Calculated properties

c-In2O3, rhodium substituting for indium (Rh_{In}), neutral defect on the S6 indium site | PBEsol | distance between Rh and its 6 nearest O neighbours: 2.06 angstrom | Rh–O stretching force constant for the 6 nearest O neighbors: 6.2 eV/Å²